Cu(Me-amd) adsorbed on Cu(111), Me-amd: N,N'-dimethylacetamidinate; rev-vdW-DF2; shortest bond from adsorbate Cu to surface Cu: 2.33 Å; shortest bond from adsorbate N to surface Cu: 2.01 Å; Cu-N bond length within the adsorbate: 2.03 Å; longest C-N bond length within the adsorbate: 1.48 Å; C-C bond length within the adsorbate: 1.51 Å